Simulation summary

| Crystal | System | Functional | Remark | Oxygen-17 quadrupolar coupling C_Q [MHz] |
|---|---|---|---|---|
| a-InGaZnO₄ (low density, 5.53 g/cc) | O atom (bonded to 2 In, 1 Ga and 1 Zn; 3.10 Å from the defect) at an O vacancy (charge 0; the missing O was bonded to 2 In and 1 Ga; nearest metals Ga at 1.2 Å, In at 1.8 Å, In at 2.6 Å, Ga at 3.3 Å and Zn at 3.6 Å) | LAK on r2SCAN geometries | such values missed their lab check; a learned potential made the glass | -2.94 |